Formula; Symmetry; Case; Method; Remark; Change in net magnetic moment per vacancy [μ_B]
K6MnF8; Fm-3m; V(Mn)⁰ center; r2SCAN+U; -; -7
Li2SnSe3; Cc; V(Sn)⁰ center; r2SCAN+rVV10; -; 0.00
Na2Zn11Mo12O48; P1; V(Zn)⁰ center; r2SCAN+U; -; 0.00
Ho2HfPt9; P4/mmm; neutral Hf vacancy; r2SCAN meta-GGA; 4f moments left out; 0.00
ZnNiGeO4; Pnma; V(O)⁰ center; r2SCAN+U; -; 0.00
Ho2Rh3Ga5; Ibam; neutral Ga vacancy; r2SCAN meta-GGA; 4f moments left out; 0.00
Sr2CdIrO6; P21/c; neutral O vacancy; r2SCAN meta-GGA; -; 1.35
Fe3Co3Si2; R3m; neutral Co vacancy; r2SCAN meta-GGA; -; -2.97
Sr3Pt2Ga; Cmcm; neutral Ga vacancy; r2SCAN meta-GGA; -; 0.00
Ba4Sn4O11; Amm2; V(O)⁰ center; r2SCAN meta-GGA; -; 0.00
CuGa5Se8; C2; V(Ga)⁰ center; r2SCAN+rVV10; -; 0.00
Cs2NiO2; I4/mmm; V(Ni)⁰ center; r2SCAN+U; -; 2